Formula & Symmetry & System & Method & Remark & Result \\
\hline
H2Ca2O3 & P-3m1 & +0.8% uniaxial strain along [11-20] & HLE17 & doubtful & directional harmonic mean hole mass ⟨1/m_h*⟩⁻¹ 2.076 m_e \\
BaCaCu8P4 & C2/m & (100)-plane biaxial strain: -0.75% & DFT-HSE06 & - & density of states N(E) averaged over approximately E_F ± 0.4 eV 0.263 states/eV per atom \\
CoFe5 & Amm2 & - & DFT (LDA) & - & density of states N(E) averaged over approximately E_F ± 0.2 eV 1.294 states/eV per atom; largest single-site spin moment (m_max) 0.053 μB \\
Li2PbNb2O7 & I4/mmm & - & DFT-r2SCAN & - & calculated density 6.085 g/cm^3; average nearest-neighbour interatomic distance 2.035 Å; lattice parameter a 3.973 Å; lattice parameter c 17.94 Å; average of the 12 shortest interatomic distances from the Pb site 2.800 Å \\
Ga6PAs5 & R3 & - & DFT-HSE06 & - & lattice parameter a 6.884 Å; lattice parameter c 19.65 Å; calculated density 5.089 g/cm^3; average nearest-neighbour interatomic distance 2.419 Å \\
BaCaAl4O8 & Pm & - & EV93 & - & strong-absorption onset (α = 10 μm⁻¹) 5.785 eV; R(589 nm) 8.808 %; refractive index at 589 nm 1.844; k at 589 nm 0.000; refractive index at 193 nm 2.230; k at 193 nm 0.266 \\
Ga5AlN2As4 & Cm & +1.5% uniaxial strain along [001] & DFT-r2SCAN & - & mean atomic volume 18.5 Å^3/atom \\
BaMgAg2Al & F222 & I-4m2-ordered & PET-OMAD-S (machine-learned potential) & - & mean atomic volume 24.1 Å^3/atom \\